Simulation summary

With DFT (r2SCAN), we obtain for amorphous Ge<sub>35</sub>Se<sub>50</sub>Te<sub>15</sub> (remark: a learned potential made the glass) an ε<sub>s</sub> of 13.1. Calculations on amorphous 57.5Ta<sub>2</sub>O<sub>5</sub>–42.5TiO<sub>2</sub> (mol%) with r2SCAN+rVV10 (remark: a learned potential made the glass) yield a material density of 6.791 g cm⁻³, a Young's modulus of 98.9 GPa, a mean number of nearest neighbours around a cation of 5.60, a mean bond length ⟨d⟩ of 1.949 Å and an energy of formation of -3.09 eV/atom. With r2SCAN with HSE06's shift, we obtain for amorphous C58B36Si6 at 3.066 g/cm³ (remark: a learned potential made the glass; this method failed a lab check: refractive index) a RI at 633 nm of 3.144. With r2SCAN with HSE06's shift, we obtain for amorphous Hf<sub>0.56</sub>Lu<sub>0.44</sub>O<sub>0.712</sub>N<sub>0.712</sub> (remark: a learned potential made the glass) a calculated Tauc band gap of 3.28 eV and a RI at 633 nm of 2.402. With r2SCAN with HSE06's shift, we obtain for amorphous As<sub>48</sub>Ge<sub>20</sub>Te<sub>32</sub> (remark: a learned potential made the glass; this method failed a lab check: Tauc gap, between like materials) a calculated Tauc band gap of 0.706 eV. With r2SCAN+rVV10, we obtain for amorphous 57.5ZnO–14.9Ga<sub>2</sub>O<sub>3</sub>–27.6GeO<sub>2</sub> (mol%) (remark: a learned potential made the glass) a material density of 5.060 g cm⁻³, a Young's modulus of 86.2 GPa, a mean number of nearest neighbours around a cation of 4.34, a mean bond length ⟨d⟩ of 1.909 Å and an energy of formation of -1.74 eV/atom. Calculations on amorphous Zr<sub>0.5</sub>La<sub>0.27</sub>Hf<sub>0.23</sub>O<sub>1.599</sub>N<sub>0.178</sub> with r2SCAN with HSE06's shift (remark: a learned potential made the glass) yield a calculated Tauc band gap of 4.23 eV and a RI at 633 nm of 2.203. With r2SCAN with HSE06's shift, we obtain for amorphous Sb31Si19Ga14Te36 (remark: a learned potential made the glass) a RI at 1550 nm of 4.407. Calculations on amorphous Sb<sub>23</sub>Ge<sub>15</sub>Se<sub>42</sub>Te<sub>20</sub> with r2SCAN with HSE06's shift (remark: a learned potential made the glass) yield a RI at 1550 nm of 3.390. With r2SCAN with HSE06's shift, we obtain for amorphous 94.7TiO<sub>2</sub>–5.3Bi<sub>2</sub>O<sub>3</sub> (mol%) (remark: a learned potential made the glass) a calculated Tauc band gap of 3.82 eV and a RI at 633 nm of 2.443. With DFT (r2SCAN), we obtain for amorphous Si25Ag20Ga5S50 (remark: a learned potential made the glass) an ε<sub>s</sub> of 10.7. With r2SCAN with HSE06's shift, we obtain for amorphous 34.2Al<sub>2</sub>O<sub>3</sub>–33.6HfO<sub>2</sub>–32.2ZrO<sub>2</sub> (mol%) (remark: a learned potential made the glass) a calculated Tauc band gap of 5.46 eV and a RI at 633 nm of 1.948. Calculations on amorphous Hf95Al5 oxide with r2SCAN with HSE06's shift (remark: a learned potential made the glass) yield a calculated Tauc band gap of 5.55 eV and a RI at 633 nm of 2.076. Calculations on amorphous 60SiO<sub>2</sub>–28.9MgO–11.1Al<sub>2</sub>O<sub>3</sub> (mol%) with hybrid DFT (HSE06) (remark: a learned potential made the glass) yield a calculated gap with tail states of 5.54 eV. With DFT (r2SCAN), we obtain for amorphous As<sub>20</sub>Sb<sub>6</sub>Se<sub>74</sub> (remark: a learned potential made the glass) an ε<sub>s</sub> of 10.6. Calculations on amorphous Si92Mg8 oxynitride with 17% N with r2SCAN+rVV10 (remark: a learned potential made the glass) yield a material density of 2.466 g cm⁻³, a Young's modulus of 92.3 GPa, a mean number of nearest neighbours around a cation of 4.06, a mean bond length ⟨d⟩ of 1.687 Å and an energy of formation of -2.58 eV/atom. With r2SCAN+rVV10, we obtain for amorphous 75.8SiO<sub>2</sub>–24.2B<sub>2</sub>O<sub>3</sub> (mol%) (remark: a learned potential made the glass) a material density of 2.114 g cm⁻³, a Young's modulus of 46.7 GPa, a mean number of nearest neighbours around a cation of 3.60, a mean bond length ⟨d⟩ of 1.537 Å and an energy of formation of -2.82 eV/atom. With r2SCAN+rVV10, we obtain for amorphous 80.2ZnO–12Ga<sub>2</sub>O<sub>3</sub>–7.8In<sub>2</sub>O<sub>3</sub> (mol%) (remark: a learned potential made the glass) a material density of 5.701 g cm⁻³, a Young's modulus of 97.2 GPa, a mean number of nearest neighbours around a cation of 4.40, a mean bond length ⟨d⟩ of 1.993 Å and an energy of formation of -1.69 eV/atom. Calculations on amorphous 86Ta<sub>2</sub>O<sub>5</sub>–14Bi<sub>2</sub>O<sub>3</sub> (mol%) with r2SCAN with HSE06's shift (remark: a learned potential made the glass) yield a calculated Tauc band gap of 4.49 eV and a RI at 633 nm of 2.142. Calculations on amorphous P15S60Se25 with DFT (r2SCAN) (remark: a learned potential made the glass) yield an ε<sub>s</sub> of 6.53. Calculations on amorphous Sb<sub>41</sub>As<sub>20</sub>Te<sub>39</sub> with r2SCAN with HSE06's shift (remark: a learned potential made the glass; this method failed a lab check: Tauc gap, between like materials) yield a calculated Tauc band gap of 0.397 eV. Calculations on amorphous Ge30Si5S45Te20 with r2SCAN+rVV10 (remark: a learned potential made the glass) yield a material density of 3.613 g cm⁻³, a Young's modulus of 19.5 GPa, an average atomic coordination of 2.69, a mean bond length ⟨d⟩ of 2.354 Å and an energy of formation of -0.229 eV/atom. With DFT (r2SCAN), we obtain for amorphous Mo<sub>55</sub>B<sub>40</sub>W<sub>5</sub> (remark: a learned potential made the glass) a material density of 9.212 g cm⁻³, an average atomic coordination of 11.4, a mean bond length ⟨d⟩ of 2.568 Å and an energy of formation of -0.0811 eV/atom. Calculations on amorphous Ge20Sb20S50Se10 with r2SCAN+rVV10 (remark: a learned potential made the glass) yield a material density of 3.749 g cm⁻³, a Young's modulus of 19.2 GPa, an average atomic coordination of 2.61, a mean bond length ⟨d⟩ of 2.392 Å and an energy of formation of -0.222 eV/atom.